First-principles data

r2SCAN+rVV10 run on bare Cu(111), reaction Ru(EtCp)2 → Ru(EtCp)* + EtCp* (Ru(EtCp)2 = bis(ethylcyclopentadienyl)ruthenium) at a full inhibitor layer of octylphosphonic acid (bound by OctPO3H2 → PC8H18O3* + ½ H2; 5.4 per nm²), less one molecule per cell,, 1.48 nm² cell (remark: not checked against measurements; a surface atom is drawn up, over an unknown barrier; an inhibitor lifts off the surface, over an unknown barrier; from a constrained structure, not a true saddle; includes a rearrangement of the surface; the inhibitors move aside, over an unknown barrier; the reference layer relaxed to a lower form) finished: transition-state energy (relative to the separated reactants) = 4.76 eV, activation barrier (from the adsorbed state) = 5.27 eV
optB88-vdW//r2SCAN+rVV10 run on amorphous HfO2 with 6.7 OH per nm², reaction O-H* + Hf(OiPr)4 → O-Hf(OiPr)3* + iPrOH (Hf(OiPr)4 = tetraisopropoxohafnium) at a full inhibitor layer of aniline (bound by aniline + OH* → C6H6N* + H2O; 4.2 per nm²), less one molecule per cell,, 1.19 nm² cell (remark: not checked against measurements; a surface atom is drawn up, over an unknown barrier; one patch of a glass that a learned potential made) finished: reaction energy (from the separated reactants to the adsorbed products) = -0.99 eV, reaction energy (from the separated reactants to the separated products) = -0.11 eV
transition-state theory on optB88-vdW//r2SCAN+rVV10 run on amorphous SiO2 with 4.1 OH per nm², reaction Mo(MeCp)(CO)2(NO) → Mo(MeCp)(CO)(NO)* + CO (Mo(MeCp)(CO)2(NO) = dicarbonyl(methylcyclopentadienyl)(nitrosyl)molybdenum) at a full inhibitor layer of bis(dimethylamino)dimethylsilane (bound by SiMe2(NMe2)2 + H* → SiC4H12N* + C2H7N; 2.1 per nm²), 1.45 nm² cell, gas at 10 Pa (remark: not checked against measurements; an unconfirmed saddle; one patch of a glass that a learned potential made; the slab has a lower form; with estimated vibrations) finished: log10 of the rate constant of the reaction from the adsorbed state in s⁻¹ (250 °C) = -9.3
optB88-vdW//r2SCAN+rVV10 run on bare W(110), tetrakis(dimethylamido)hafnium adsorbed on a full inhibitor layer of acetone (bound by acetone → C3H5O* + ½ H2; 4.7 per nm²), less one molecule per cell,, 1.48 nm² cell (remark: not checked against measurements) finished: molecular adsorption energy (negative if bound) = -1.10 eV
transition-state theory on rev-vdW-DF2//r2SCAN+rVV10 run on clean (100) surface of TiN, reaction [C4H9S]* + AlHMe2 → Me* + [C4H9S]AlHMe (AlHMe2 = hydridodimethylaluminium) at a full inhibitor layer of butanethiol (bound by BuSH → C4H9S* + ½ H2; 5.6 per nm²), 10 Pa gas pressure, 1.78 nm² cell (remark: not checked against measurements; from a constrained structure, not a true saddle; other bonds change too; the reference layer relaxed to a lower form; the top may be a constrained point on the way into the layer; with estimated vibrations) finished: log10 of the reaction probability per collision (250 °C) = -14.6
transition-state theory on r2SCAN+rVV10 run on bare Ru(0001), bis(cyclopentadienyl)nickel adsorbed on a full inhibitor layer of (dimethylamino)trimethylsilane (bound by SiMe3(NMe2) → SiC5H14N* + ½ H2; 1.9 per nm²), less one molecule per cell,, 1.57 nm² cell, gas at 10 Pa (remark: not checked against measurements; with estimated vibrations) finished: log10 of the equilibrium fractional coverage by the intact molecule, ignoring reactions (250 °C) = 0.0